First-principles data

| Compound | Space group | Case | Functional | Volume per atom [Å³/atom] |
|---|---|---|---|---|
| tantalum tungsten molybdenum nitride Ta₂WMoN₄ | P3m1 | at 8 GPa | DFT (PBEsol) | 10 |